First-principles data

crystal; symmetry; functional; energy of formation [eV per atom]
orthorhombic WMgPb2O6; -; DFT-r2SCAN; -2.10
CaZn26S27 (calcium zinc sulfide); No. 216; DFT-r2SCAN; -1.01
Al2Cu2SeS3; No. 6; r2SCAN+rVV10; -0.90
K3WP3 (potassium tungsten phosphide); No. 62; r2SCAN+rVV10; -0.39